Calculated properties

Zr2N (zirconium nitride) [P4_2/mnm, tetragonal], (301) surface plane by DFT (r2SCAN) => work function Φ 3.09 eV
intermetallic TaMn [Pm-3m, cubic], (110) surface plane, spin-paired calculation by DFT (r2SCAN) => work function Φ 4.73 eV